Calculated properties

Sr2Zn2SiN4 (Pnma) / r2SCAN / density 5.11 g/cm³ / energy above competing phases 38 meV/atom / cohesive energy 4.19 eV/atom
monoclinic Zn3ZrO5 (Pc) / r2SCAN / density 5.84 g/cm³ / energy above competing phases 26 meV/atom / cohesive energy 5.01 eV/atom